compound & symmetry & system & experiment & functional & remark & result \\
\hline
LaTaO4 & P-4m2 & on the lattice of YTaO4 & - & DFT-PBE & - & lowest zone-center optical phonon frequency (negative if imaginary) -183.1 1/cm \\
HgF2 & Fm-3m & - & a = 5.54 Å (fluorite type) & DFT-PBEsol & - & density 9.324 g cm⁻³; mean NN distance 2.399 Å; lattice constant a 5.539 Å; Hg-site bond length averaged over the 6 nearest neighbours 2.399 Å \\
KFe2BiAs & I4mm & +2.25% biaxial (100) strain at constant perpendicular cell length & - & WC & - & net magnetic moment μ 0.81 μB per atom \\
Na2LiF3 & P-3m1 & +2% biaxial strain in the (0001) plane, other dimensions held & - & DFT-PBE & - & mean NN distance 2.258 Å; shortest center-to-vertex distance in the F coordination polyhedron 2.186 Å; largest F–ligand distance in the first coordination shell 2.330 Å \\
Ba2CoB2O6 & C2/m & - & - & PBE+U & - & largest on-site spin moment 2.740 μ_B \\
Li6HgCl8 & Fm-3m & - & - & DFT-PBE & - & lowest zone-center optical phonon frequency (negative if imaginary) 57.93 1/cm \\
WVSe2Te2 & - & sheet, +6% uniaxial strain along a shortest lattice vector, other dimensions held & - & PW91 & - & N(E) within ~0.2 eV of EF 0.550 states/eV per atom \\
Hf3TiC4 & Cmmm & - & - & WC & - & N(E) within ~0.2 eV of EF 0.149 states/eV per atom \\
ZnSnO2 & P4mm & - & - & rev-vdW-DF2 & - & atomic volume 17.2 A^3/atom \\
Pb3S2Se & I4/mmm & +2.4% biaxial (001) strain at constant perpendicular cell length & - & DFT-PBE & doubtful & mean high-frequency relative permittivity 16.29; isotropically averaged refractive index n(λ → ∞) 4.037 \\
ZnHfF6 & Fm-3m & biaxial ε∥ = -2.4%, (110) plane & - & DFT-PBE & - & strain energy 8.096 meV per atom; mean in-plane stress (negative in compression) -3.210 GPa \\
Sc4Ga3N7 & Cm & - & - & DFT-PBEsol & - & density 5.481 g cm⁻³; mean NN distance 2.119 Å; lattice constant a 9.758 Å; b lattice parameter 4.430 Å; c-axis length 6.895 Å; β (conventional cell) 98.06 degrees \\
SnGe2Si2 & R3m & - & - & DFT-PBEsol & - & ΔHf 0.10 eV/atom \\
CdZnSi4O10 & Amm2 & - & - & DFT-PBEsol & - & atomic volume 10.1 A^3/atom \\
CaSr3 & Pm-3m & - & - & DFT-PBEsol & - & atomic volume 49.2 A^3/atom \\
In2Ga2SeTe3 & Fmm2 & +3% uniaxial strain along [010] & - & SevenNet-l3i5 (machine-learned potential) & - & atomic volume 31.1 A^3/atom \\
HfZr2TiO8 & Pmm2 & - & - & DFT-PBEsol & - & ΔHf -3.35 eV/atom \\
Hg6S4SeTe & P3m1 & - & - & DFT-PBEsol & - & lowest zone-center optical phonon frequency (negative if imaginary) 13.43 1/cm \\
OsPAs & Pmn21 & P = 6 GPa & - & GW (G₀W₀@PBE) & - & computed band gap 1.04 eV \\
CoSe & P63/mmc & P = 2 GPa & - & DFT-PBEsol & without LO-TO splitting & highest optical phonon frequency at Γ 259 1/cm \\
ScAlN2 & P4/mmm & - & - & hybrid DFT (HSE06) & - & computed band gap 1.82 eV \\
Zn4Te3Se & P-43m & - & - & optB88-vdW & - & CBM effective mass 0.08 m₀ \\
In2GaAlS6 & P-6m2 & P = 0.5 GPa & - & DFT-PBE & - & computed smallest direct gap 0.248 eV \\
W3MoO12 & P4 & uniaxial [001] strain of +2% & - & SevenNet-0 (machine-learned potential) & - & strain energy 2.689 meV per atom; axial stress under uniaxial loading (tensile positive) 2.767 GPa \\